Calculated properties

With mBEEF, we obtain for Fe6Ho2BC3 in #187 a magnetic moment of 0.77 μB/atom.